- amorphous oxide with a metal composition of In:Ga:Zn = 1:3:2, In atom (bonded to 6 O; 3.81 Å from the defect) at an O vacancy holding one H (charge -1; as H on metal; the missing O was bonded to 1 In and 3 Ga; nearest metals Ga at 1.8 Å, Ga at 2.2 Å, In at 2.2 Å, Ga at 2.4 Å and Ga at 3.0 Å): r2SCAN meta-GGA (remark: such values missed their lab check, which had only other elements; a learned potential made the glass; metals trap two of the electrons, and in HSE06 such forms are almost never as stable as charge +1; includes a lasting rearrangement of the glass; the sign means little, as η is near 1) quadrupole coupling constant C_Q of ¹¹⁵In -172 MHz, EFG asymmetry parameter η 0.91
- outward diffusion of S at the Rh(111) surface, 1.8 S atoms/nm², from its most stable site up to 2.15 Å deep to that on the surface: BEEF-vdW on rescaled rev-vdW-DF2 geometries (remark: not checked against measurements; a host atom moved far off its site; the saddle leads to a state with a displaced host atom) ZPE-uncorrected overall barrier 0.19 eV
- Al6Re [Cmcm], Al on Re's site: r²SCAN + dilute-defect thermodynamics (remark: not checked against measurements) effective energy of formation of the defect at low temperature, stoichiometric crystal 1.27 eV
- GaMe3 adsorbed on hydroxylated rutile SnO2(110), with 4.7 terminal OH and 4.7 bridging OH per nm², molecularly adsorbed at 0.78 per nm²: r²SCAN+rVV10 shortest Ga-O bond length between adsorbate and surface 2.15 Å, largest Ga-C bond length change, adsorbed minus free molecule 0.031 Å